{"compound": "Zr2TiMo5N3", "space_group": "P4/mmm", "method": "r2SCAN", "mass density [g/cm3]": 8.51, "atomisation energy per atom [eV/atom]": 6.34, "total density of states (TDOS) at EF [per eV per atom]": 0.359}